formula  symmetry  system  theory  remark  result
monoclinic HfO₂(1̄11) hydroxylated to 2.3 bridged and 2.3 terminal OH groups/nm²  -  O atom (bonded to C, and to Hf of the surface) of intact adsorbed RuCpEt(CO)2, surface concentration Γ = 0.76 nm⁻²  HSE06 ΔSCF on r2SCAN+rVV10 geometries  its lab check passed, but had no case like this  core-level O 1s binding energy (from the vacuum level of the adsorbate-free surface, calibrated to one measured line) 538.77 eV; core-level O 1s binding-energy shift (relative to the substrate's own line) 3.58 eV
4H-SiC  P63mc  S on C's site next to interstitial C, on the hexagonal site of C, net spin 0 μB at charge +2 and 1 μB at charge +1  DD-r2SCAN + one-dimensional multiphonon theory with HSE06 coupling  it has rearranged away from the named sites; the pair isn't bound at some charges; the carrier changes its orbital on the way; such values missed their lab check badly, and real capture can be far faster  direct multiphonon capture cross-section at 300 K (hole capture at charge +1) 5.7e-20 cm²
amorphous In-Ga-Zn oxide (In:Ga:Zn = 3:2:1)  -  O atom (of a hydroxyl; neighbours Ga at 2.10 Å (which has 5 O), In at 2.14 Å (5 O), In at 2.33 Å (6 O); H at 0.973 Å; 0.97 Å from the defect) at interstitial H (charge -1; as a hydroxyl; nearest metals Ga at 2.6 Å, In at 2.7 Å, In at 2.8 Å, In at 3.0 Å and In at 3.4 Å)  r2SCAN meta-GGA  not checked against measurements; a learned potential made the glass; it may ionize in a larger cell; metals trap two of the electrons, and in HSE06 such forms are almost never as stable as charge +1; without the cell's charged background, about 0.2 eV higher per unit of positive charge; with the core hole its sign may differ  initial-state O 1s binding-energy shift (relative to its element's mean in the defect-free film) 0.77 eV; initial-state O 1s binding-energy shift (relative to the same atom without the defect) 0.85 eV
hydroxylated (001) face of monoclinic-phase ZrO₂ bearing 7.5 bridging OH groups per square nanometer  -  surface Zr atom (bonded to 6 O, and to O of the adsorbate; 1.1 Å below the adsorbate-free surface's top heavy atom) beside the adsorbed product of the step O-H* + Ti(OiPr)4 → O-Ti(OiPr)3* + iPrOH, surface concentration Γ = 0.93 nm⁻²  HSE06 ΔSCF on r2SCAN+rVV10 geometries  its lab check passed, but had no case like this; the product may have lower forms; less sure for a transition metal in a compound  core-level Zr 3d5/2 binding-energy shift (relative to the substrate's own line) -0.11 eV
Ruddlesden-Popper Sr5Ti4O13 with 1 Zr for Ti in 2 formula units  -  stress-free, space group C2, the ideal Ruddlesden-Popper cell's axes a ≤ b  PBEsol on r2SCAN+rVV10 geometries  this method missed its lab check  optical permittivity along a 5.66; optical permittivity along b 5.66; optical permittivity along c 5.49
alpha-quartz O₂Si  P3₂21, No. 154  B_Si–Hf_Si, charge 0, spin 1/2, about C1 symmetry, nucleus: Si with 4 O at 1.60 to 1.62 Å, 3.35 Å from the atom with the most spin  HSE06 hybrid DFT  the isotropic part lacks core polarization  isotropic ²⁹Si hyperfine coupling a 0.59 MHz; axial ²⁹Si hyperfine coupling b (A∥ = a + 2b) -0.31 MHz
N₂H₄* → NH₂NH* + H* step on ruthenium(0001) carrying 3.1 preadsorbed N,N'-dimethylacetamidinate (Me-amd) ligands per nm²  -  1.59 nm² cell, Me-amd: N,N'-dimethylacetamidinate  rev-vdW-DF2  this method missed its lab check on clean surfaces' barriers; the clean surface's cell may differ in width  energy of the transition state less that on the clean surface, both relative to the gas 0.96 eV
2H-MoTe2  P63/mmc  Gd on Mo's site  DD-RSH-CAM  this method missed its lab check  highest stable charge 0.00 e
W  Im3̄m, No. 229  Ru substituting for W at the unstable stacking fault for 1/2[111̄] slip on (112)  r2SCAN meta-GGA  -  Bader charge of Ru (on the site nearest the fault plane) -0.77 e; distance from Ru to its nearest atom (on the site nearest the fault plane) 2.637 Å; Bader charge of Ru (far from the fault) -0.75 e; distance from Ru to its nearest atom (far from the fault) 2.753 Å; relaxation volume (far from the fault) -1.9 Å³
reactant complex (RC) of the oxidative addition MoBr₄(g) + CH₃CH₂I(g) → Mo(C₂H₅)Br₄I(g)  -  multiplicity = 3  PW6B95-D3(BJ)//ωB97X-D3(BJ)  not checked against measurements  enthalpy at 298 K relative to the separated reactants -36.1 kJ/mol
the reactant complex of the gas-phase ligand exchange MoF5 + SiH(CH3)3 → MoHF4 + SiF(CH3)3  -  doublet  ωB97X-D3(BJ)  -  Mo-F distance (bond that the reaction breaks) 1.89 Å; Mo-F Mayer bond order (bond that the reaction breaks) 0.83; Si-H distance (bond that the reaction breaks) 1.54 Å; Si-H Mayer bond order (bond that the reaction breaks) 0.58; Mo-H distance (bond that the reaction forms) 1.94 Å; Mo-H Mayer bond order (bond that the reaction forms) 0.34
a shorted capacitor of tetragonal (P4mm) PbZr0.5Ti0.5O3 (001) between Ir-ended IrAl(001) electrodes  -  16 cation planes thick, ending in (Zr,Ti)O2 below and PbO above, ordered alloy, CsCl-type IrAl strained to fit the film, abrupt single-domain model, at the bottom electrode  PBEsol on r2SCAN+rVV10 geometries  the same calculation in r2SCAN+rVV10 missed its lab check; the electrode is strained by up to 5.7%; sensitive to the k-mesh; carriers spilled into the film in r2SCAN+rVV10, so barriers and fields reflect a pinned band edge, not the interface; includes any change in the interface's bonding  change in the electron barrier on polarization switching (pointing away from the electrode minus toward it) 1.28 eV
C₂H₈N₂ binding to [Cu(C₂H₈N₂)₂(H₂O)]²⁺ in water (giving [Cu(C₂H₈N₂)₃]²⁺ + H₂O)  -  ligand, in any protonation state: ethylenediamine  r2SCAN-D4/SMD//B3LYP-D4 with 12 explicit outer waters  the same calculation in ωB97M-V/SMD missed its lab check; the method's mean absolute error on like measurements is 2.9 log units; a structure keeps a stray imaginary mode  log10 of the binding constant at 25 °C -2.1
F on O's site in amorphous Ga-Zn oxide (Ga:Zn = 5:1)  -  mean over sites  HSE06 (relaxed in HSE06)  a learned potential made the glass; not checked against measurements  Fermi level, counted upwards from the conduction band minimum, at which the ion takes two electrons and parts into a neutral O vacancy and a distant ion (charge +1) -0.11 eV
stibnite S₃Sb₂  Pnma, No. 62  point defect Sn_Sb, substituting at Wyckoff site 4c with 5 S around it at a mean 2.70 Å, best-case growth environment for doping, Sn at -0.52 eV and Sb at -0.01 eV versus their elemental reservoirs  r2SCAN+rVV10 with HSE06 band edges  not checked against measurements  formation energy with Fermi level at valence band top (charge +1) -0.08 eV; formation energy with Fermi level at valence band top (charge 0) 0.67 eV; formation energy with Fermi level at valence band top (charge -1) 1.24 eV; formation energy with Fermi level in mid gap 0.33 eV
V_O defect in the interface region of a-HfO₂ on a-SiO₂, interface model 2  -  5.3 Å into the amorphous SiO2 from interface 1, total charge 0, reaction: Si-Si + HF → Si-F + H-Si  RPBE + transition-state theory with a kT/h prefactor  one path at one site in one model; not checked against measurements  log10 of the zero-point-corrected forward rate per second (at 125 °C) -0.8; log10 of the zero-point-corrected forward rate per second (at 400 °C) 5.0; log10 of the zero-point-corrected reverse rate per second (at 125 °C) -22.6; log10 of the zero-point-corrected reverse rate per second (at 400 °C) -7.9